{"compound": "scandium-doped wurtzite AlN (50% of cation sites)", "system": "(0001) film, +1% epitaxial strain, one Al24Sc24N48 SQS supercell", "method": "r²SCAN+rVV10", "remark": "this method missed its lab check", "kt2 (electromechanical coupling) [%]": 47.1}